Calculated properties

When the gas-phase reaction Sn(triaz)2 → Sn(triaz) + triaz (triaz: 1,3-diisopropyltriazenido) is calculated with PBE0-D3(BJ), the shortest Sn-N separation between the reactant's central atom and its leaving ligand is 2.200 Å, the maximum Sn-N distance to the leaving ligand in the reactant is 2.390 Å, the Wiberg-Mayer bond order to the leaving group (total) is 0.99, the Q_Bader(L), L = leaving ligand, reactant geometry is -0.61 e and the non-ZPE-corrected dissociation energy to fragments in their unrelaxed geometries is 329 kJ mol⁻¹.
We ran PBE0-D3(BJ) on the gas-phase reaction SnCl3(iPr-amd) → SnCl3 + iPr-amd (iPr-amd: N,N'-diisopropylacetamidinato) and found that its shortest Sn-N separation between the reactant's central atom and its leaving ligand is 2.122 Å, its maximum Sn-N distance to the leaving ligand in the reactant is 2.196 Å, its Wiberg-Mayer bond order to the leaving group (total) is 0.99, its Q_Bader(L), L = leaving ligand, reactant geometry is -0.40 e and its non-ZPE-corrected dissociation energy to fragments in their unrelaxed geometries is 378 kJ mol⁻¹.
When the gas-phase reaction Sn(Me-amd)2 → Sn(Me-amd) + Me-amd (Me-amd: N,N'-dimethylacetamidinato) is calculated with PBE0-D3(BJ), the shortest Sn-N separation between the reactant's central atom and its leaving ligand is 2.186 Å, the maximum Sn-N distance to the leaving ligand in the reactant is 2.365 Å, the Wiberg-Mayer bond order to the leaving group (total) is 0.95, the Q_Bader(L), L = leaving ligand, reactant geometry is -0.61 e and the non-ZPE-corrected dissociation energy to fragments in their unrelaxed geometries is 334 kJ mol⁻¹.